According to rev-vdW-DF2//r2SCAN+rVV10, the reaction Hf(MeCp)2Me(OMe) → C14H19HfO* + H* (by C-H scission; Hf(MeCp)2Me(OMe) = methoxo(methyl)bis(methylcyclopentadienyl)hafnium) at a full inhibitor layer of 3-hexyne (bound by hexyne → C6H9* + ½ H2; 3.2 per nm²) on Ru(0001) (clean surface) (simulation cell cross-section 1.57 nm²) (remark: not checked against measurements; a product has no bond to the surface, and might desorb) has an E(adsorbed products) − E(separated reactants) of 0.67 eV.